According to MACE-MPA-0 (machine-learned potential), Gd_In in InTi₂N MAX phase (1 in 8) has a ΔE_sub of 0.67 eV.
At the r2SCAN+rVV10 level, Ni_Au in SnIn₂AgAu₂ in P-4m2 (1 in 8) shows a ΔE_sub of 0.24 eV.
According to r²SCAN, a neutral O interstitial in CaSO4 in I41/a (24-atom cell, from the pure elements) has an E_f of 2.53 eV.
At the HSE06 level, In substituting for Al (next to 6 Al, 6 Ni and 2 Pt) in PtNi2Al3 in Pmmm (1 in 12) shows a ΔE_sub of 1.33 eV.
At the LDA level, the (110) surface of Nb3In in P4/mmm (7.2 Å film) shows a DOS within ~0.2 eV of EF of 1.106 states/eV per atom.
At the PET-OMAD-S (machine-learned potential) level, BiZnZr₆Sb in P-6 shows a bulk elastic modulus of 100 GPa.
At the optB88-vdW level, Sn substituting for Ti in TiSi2 in P3212 (1 in 9) (remark: doubtful: it includes the strain energy of another functional's geometry) shows a ΔE_sub of 4.35 eV.
According to r2SCAN+rVV10, CrPdO₄ in Cmmm (remark: doubtful: it includes the strain energy of another functional's geometry) has a formation energy of -1.35 eV/atom.
According to GAM, Ni₂ZrSc in Fm-3m has a formation energy of -0.31 eV/atom.
At the rMS-RPBEl level, the (001) surface of InGaTe3 in P21/c (22.1 Å film) shows a VBM depth below vacuum of 5.09 eV.
At the r²SCAN level, the (11-20) surface of IrCo3 in P-6m2 (6.4 Å film) shows a DOS within ~0.2 eV of EF of 0.864 states/eV per atom, a spin polarization around the Fermi energy of -36.84 % and a largest single-site spin moment (m_max) of 2.187 μ_B.
According to PBEsol, a (10-10)-oriented ZnPdSm surface in P-62m (6.2 Å film) has a mean nearest-neighbor separation of 2.731 Å, a slab thickness d between the centres of the outermost atoms of 5.046 Å and a minimum atomic pair distance r_min of 2.643 Å.
According to HSE06, Mg_Ti in PdTi₆Sb in Pm-3 (4.17% Mg) has a DOS within ~0.4 eV of EF of 0.696 states/eV per atom.
According to HSE12s, a (010) film of Ba3In2Bi4 (about 7 Å thick (on the ordered crystal's own axes), with Ga for the outermost In) has a VBM depth below vacuum of 3.49 eV.
According to N12, a sheet of Hf3Ti2S10 has an E_vac − E_CBM of 5.51 eV.
At the HISS level, a (010)-oriented GaIrYLa surface in Amm2 (4.2 Å film) shows a work function φ of 2.16 eV.